First-principles data

At the HSE06 hybrid DFT level, the (110) face of NbFe₂In (Fm-3m) (film 8.6 angstroms in thickness) shows a maximum spin magnetic moment on a single atom of 3.203 μB.

According to HSE06 hybrid DFT, LiGdS2 (R-3m) has a maximum spin magnetic moment on a single atom of 6.863 μB.

At the AM05 level, sodium at the germanium position in half-Heusler TiPtGe (1/8 substitution) shows a maximum spin magnetic moment on a single atom of 0.252 μB.

According to r2SCAN meta-GGA, the (11-20) face of Cr₂InCl₆ (P-31m) (film 6.2 angstroms in thickness) has a maximum spin magnetic moment on a single atom of 3.168 μB.

According to HSE06 hybrid DFT, nickel at the zinc position in chalcopyrite zinc germanium arsenide (I-42d) (Ni doping level: 6.25%) has a maximum spin magnetic moment on a single atom of 1.188 μB.

At the MGGAC level, MnPt₃O₆ (Cmmm) (remark: not the ground state) shows a maximum spin magnetic moment on a single atom of 4.557 μB.

According to optB88-vdW, MgFeAlO₄ (Imma) (remark: not the ground state) has a maximum spin magnetic moment on a single atom of 3.913 μB.

According to LDA+U, CrPO4F (C2/c) has a maximum spin magnetic moment on a single atom of 2.122 μB.

At the GGA-PBEsol level, the (100) face of Co₂AgCu (I4/mmm) (film 5.3 angstroms in thickness) shows a maximum spin magnetic moment on a single atom of 1.869 μB.

According to HSE06 hybrid DFT, the (001) face of orthorhombic perovskite NaCoF₃ (film 10.7 angstroms in thickness) (remark: not the ground state) has a maximum spin magnetic moment on a single atom of 2.745 μB.

According to r²SCAN+rVV10, a sheet of CaMnCl6 (C2) (1 layer) has a maximum spin magnetic moment on a single atom of 2.997 μB.

At the HISS level, the (001) surface of NaFeF3 (Pnma) (8.1 Å film) shows a maximum spin magnetic moment on a single atom of 3.619 μB.

According to TASK, MgNi₂O₄ (I4₁/amd) has a maximum spin magnetic moment on a single atom of 0.857 μB.

At the GGA-PBEsol level, the (001) face of orthorhombic perovskite scandium chromite (film 7.5 angstroms in thickness) (remark: not the ground state) shows a maximum spin magnetic moment on a single atom of 2.417 μB.

At the HISS level, the (010) face of BaAgVTe₃ (P2₁/m) (film 8.5 angstroms in thickness) shows a maximum spin magnetic moment on a single atom of 2.743 μB.

At the PBEsol+SOC level, Ga3FeN4 (P-43m) (remark: not the ground state) shows a maximum spin magnetic moment on a single atom of 3.736 μB and a highest atom-resolved orbital moment mL in absolute value of 0.022 μB.

According to DFT-LDA, the (11-20) face of RuAgCu₂ (P3m1) (film 8.0 angstroms in thickness) (remark: doubtful) has a maximum spin magnetic moment on a single atom of 0.001 μB.

According to PBEsol+SOC, Ba₂HoSbO₆ (Fm-3m) (remark: not the ground state; doubtful) has a maximum spin magnetic moment on a single atom of 3.715 μB and a highest atom-resolved orbital moment mL in absolute value of 3.184 μB.

At the r2SCAN meta-GGA level, the (110) face of PdCrO₄ (I4₁md) (film 4.5 angstroms in thickness) shows a maximum spin magnetic moment on a single atom of 0.000 μB.

According to r²SCAN+rVV10, the (11-20) surface of CsMnInCl6 (P312) (13.1 Å film) has a maximum spin magnetic moment on a single atom of 4.579 μB.

According to r2SCAN meta-GGA, a sheet of TiCl3 (C2/c) (2 layers) has a maximum spin magnetic moment on a single atom of 0.861 μB.

According to r²SCAN+rVV10, aluminum at the silicon position (next to 6 Fe, 1 Ir and 6 Si) in Fe₃IrSi₄ (R3) (1/16 substitution) (remark: doubtful: the cells may differ in a second way, such as a distortion that only some of them made, so their differences needn't come from the stated change) has a maximum spin magnetic moment on a single atom of 1.524 μB.

According to GGA-PBEsol, ZnIn₂VO₆ (P1) has a maximum spin magnetic moment on a single atom of 0.769 μB.

According to HISS, HfTi2VO8 (Immm) has a maximum spin magnetic moment on a single atom of 0.852 μB.

According to HSE06 hybrid DFT, the (110) face of TiTa₂Se₄ (C2/m) (film 13.1 angstroms in thickness) has a maximum spin magnetic moment on a single atom of 1.413 μB.

At the r²SCAN+rVV10 level, the (11-20) face of RbLiRuF₆ (P312) (film 10.6 angstroms in thickness) shows a maximum spin magnetic moment on a single atom of 2.414 μB.

At the HSE06 hybrid DFT level, β-plutonium sesquioxide shows a maximum spin magnetic moment on a single atom of 4.242 μB. In the lab, it shows an ordered moment of 0.85 μB (β, hexagonal La2O3 type, for Pu).

At the PBEsol+SOC level, the neutral aluminum vacancy (site 1 of 4) in InAl₂P₃ (P3m1) (48-atom simulation cell) shows a maximum spin magnetic moment on a single atom of 0.231 μB and a highest atom-resolved orbital moment mL in absolute value of 0.001 μB.

At the r²SCAN+D3(BJ) level, LuSc₅IrO₁₂ (P1) shows a maximum spin magnetic moment on a single atom of 1.345 μB and a mixing energy relative to Sc₆IrO₁₂ and Lu₆IrO₁₂ in the R-3 structure of 3.288 meV/atom.

At the r2SCAN meta-GGA level, a sheet of copper sulfate (CuSO₄) shows a maximum spin magnetic moment on a single atom of 0.669 μB.

According to r²SCAN+rVV10, Mo substituting for Nb in NbOI3 (C2) (1 in 6) (remark: doubtful: the result may have an error that comes from the set-up or the analysis) has a maximum spin magnetic moment on a single atom of 0.474 μB.

According to GGA-PBEsol, hafnium at the calcium position in calcium tungstate (CaWO₄) (I4₁/a) (Hf doping level: 10%) (remark: doubtful: differences from other cells or methods may come from unequal k-meshes, smearings or other settings) has a maximum spin magnetic moment on a single atom of 0.146 μB.